aqueous half-reaction [Cu(OH)(H2O)5]⁺ + H⁺ + e⁻ ⇌ [Cu(H2O)4]⁺ + 2 H2O; LC-ωPBE-D3(BJ)/SMD//B3LYP-D4 with no outer waters (remark: the same calculation in ωB97M-V/SMD missed its lab check; the method's mean absolute error on like measurements is 0.44 V); standard reduction potential vs SHE 1.13 V
the aqueous half-reaction [IrCl4(H2O)2] + e⁻ ⇌ [IrCl4(H2O)2]⁻; r2SCAN-D4/SMD//B3LYP-D4 with 12 explicit outer waters (remark: the method's mean absolute error on like measurements is 0.30 V); standard reduction potential vs SHE 0.89 V
aqueous half-reaction [RuF2(OH)3(H2O)]⁻ + H⁺ + e⁻ ⇌ [RuF2(OH)2(H2O)2]⁻; PBE0-D3(BJ)/SMD//B3LYP-D4 with no outer waters (remark: the same calculation in ωB97M-V/SMD missed its lab check; the method's mean absolute error on like measurements is 0.38 V); standard reduction potential vs SHE 0.13 V
the aqueous half-reaction [VOCl2(H2O)3] + H⁺ + e⁻ ⇌ [VCl2(OH)(H2O)3]; ωB97M-V/SMD//B3LYP-D4 with no outer waters (remark: this method missed its lab check; the method's mean absolute error on like measurements is 0.49 V); standard reduction potential vs SHE 0.52 V
aqueous half-reaction [MoO2Cl(OH)(H2O)2] + H⁺ + e⁻ ⇌ [MoOCl(OH)2(H2O)2]; ωB97M-V/SMD//B3LYP-D4 with no outer waters (remark: this method missed its lab check; the method's mean absolute error on like measurements is 0.49 V); standard reduction potential vs SHE 0.42 V
cathodic reaction of [Au(OH)4]⁻ with 2 H⁺ and 2 e⁻ to give [Au(OH)2]⁻ and 2 H2O in aqueous media; r2SCAN-D4/SMD//B3LYP-D4 with no outer waters (remark: the same calculation in ωB97M-V/SMD missed its lab check; the method's mean absolute error on like measurements is 0.26 V); standard reduction potential vs SHE 0.93 V
aqueous half-reaction [Fe(C2H9N2)(OH)(H2O)4]³⁺ + e⁻ ⇌ [Fe(C2H8N2)(H2O)4]²⁺ + H2O, ligand, in any protonation state: ethylenediamine; r2SCAN-D4/SMD//B3LYP-D4 with no outer waters and a literature proton hydration energy (remark: the same calculation in ωB97M-V/SMD missed its lab check; the method's mean absolute error on like measurements is 0.26 V); standard reduction potential vs SHE 0.58 V
aqueous half-reaction [WO(OH)(H2O)4]²⁺ + e⁻ ⇌ [W(OH)3(H2O)3]⁺; ωB97M-V/SMD//B3LYP-D4 with no outer waters and a literature proton hydration energy (remark: this method missed its lab check; the method's mean absolute error on like measurements is 0.49 V); standard reduction potential vs SHE -0.12 V